ωB97M-V//r2SCAN+rVV10 run on amorphous SiO2 with 4.1 OH per nm², reaction Ru(dmbd)(CO)3 → Ru(dmbd)(CO)2* + CO (Ru(dmbd)(CO)3 = tricarbonyl(2,3-dimethylbutadiene)ruthenium) at a full inhibitor layer of trimethoxy(propyl)silane (bound by Si(nPr)(OMe)3 + H* → SiC5H13O2* + CH4O; 2.8 per nm²), less one molecule per cell,, 1.45 nm² cell (remark: not checked against measurements; from a constrained structure, not a true saddle; one patch of a glass that a learned potential made; the products lie above the transition state; the slab has a lower form) finished: transition-state energy (relative to the separated reactants) = 1.01 eV
r2SCAN+rVV10 run on bare Ru(0001), reaction Ru(chd)(CO)3 → Ru(chd)(CO)2* + CO* (Ru(chd)(CO)3 = tricarbonyl(1,3-cyclohexadiene)ruthenium) at a full inhibitor layer of ethanol (bound by EtOH → C2H5O* + ½ H2; 5.7 per nm²), 1.57 nm² cell (remark: not checked against measurements; the inhibitors move aside, over an unknown barrier; the top may be a constrained point on the way into the layer) finished: transition-state energy (relative to the separated reactants) = 0.23 eV, shift of the transition-state energy by the inhibitor (inhibited less uninhibited surface, each at its best site) = 4.29 eV
ωB97M-V//r2SCAN+rVV10 run on amorphous Si3N4 with 4.3 NH2 and 4.3 NH per nm², reaction N-H* + Hf(MeCp)2Me(OMe) → N-Hf(MeCp)2Me* + MeOH (Hf(MeCp)2Me(OMe) = methoxo(methyl)bis(methylcyclopentadienyl)hafnium) at a full inhibitor layer of acetylacetone (enol) (bound by Hacac + NH2* → C5H7O2* + NH3; 3.4 per nm²), less one molecule per cell,, 1.16 nm² cell (remark: not checked against measurements; a higher saddle may lie on the way; a spectator ligand has slipped on or left its metal; its edge-sharing tetrahedra may be unusually reactive; one patch of a glass that a learned potential made; the slab has a lower form) finished: transition-state energy (relative to the separated reactants) = 2.26 eV, activation barrier (from the adsorbed state) = 3.35 eV, shift of the transition-state energy by the inhibitor (inhibited less uninhibited surface, each at its best site) = 2.43 eV